* trigonal CoTeS (P3m1, #156): r²SCAN+rVV10 EFG V$_{zz}$ (Co) 2.07 ×10²¹ V/m², EFG asymmetry parameter η at the Co site 0.00, magnitude of C$_Q$(Co) 21.0 MHz, highest nuclear quadrupole resonance frequency of cobalt 4.50 MHz, EFG V$_{zz}$ (Te) -13.3 ×10²¹ V/m², EFG asymmetry parameter η at the Te site 0.00